Simulation summary

strontium bismuth copper telluride SrBiCuTe3 [No. 11]
functional: r²SCAN+rVV10
nearest-neighbour bond length d(Cu–Te): 2.60 Å
nearest-neighbour bond length d(Bi–Te): 3.10 Å
nearest-neighbour bond length d(Sr–Te): 3.33 Å